* Al2CNTi4 [P-3m1, no. 164]: rSCAN calculated electronic band gap 0.00 eV
* CaZn3O4 [P-43m]: MS2 calculated electronic band gap 1.51 eV
* K2SrC2O6 [R-3m], on the lattice of K2CaC2O6: HSE06@PBE calculated electronic band gap 6.12 eV
* fcc silver, biaxial ε∥ = -1%, (001) plane: WC calculated electronic band gap 0.00 eV; vs observed: unstrained Ag (Fm-3m): band gap 0 eV (a metal, no gap)